Simulation summary

AsCuSeTe (#62) | r²SCAN+rVV10 (remark: with spin-orbit coupling) | signed distance to the hull of all other phases (positive above) 43 meV/atom
AgBe3CoCu5 (#99), spin-orbit: if heavy | r2SCAN meta-GGA | logarithmic average phonon frequency ω_log 22.0 meV | electron–phonon coupling constant times mean square phonon energy (r2SCAN, including any spin–orbit correction) 238 meV²
Co2Pt (011) (#71) | r2SCAN meta-GGA | work function φ 4.35 eV
CoCr4MgO8 (#216) | r²SCAN+U | modulus of rigidity 76 GPa | Young's modulus (Y) 202 GPa
NOsTc2 (#187) | r2SCAN meta-GGA | mean atomic volume 11.8 Å³/atom
Nb3Si2 (P4/mbm) | phonons alone in r²SCAN, at 300 K | r2SCAN electron mean free path at 300 K, including any spin-orbit correction 3.2 nm | ρ_ph(300 K) 45.01 μΩ·cm
Cu2MgTi2Ta2O12 (Pnnn) | r²SCAN+U | magnetic moment 0.00 μ_B/atom
AlN (#31) | r2SCAN meta-GGA | modulus of rigidity 126 GPa | Young's modulus (Y) 314 GPa; vs experiment: AlN (P63mc): shear modulus 130.8 GPa, Young's modulus 310 GPa (ceramic, 99.8% pure)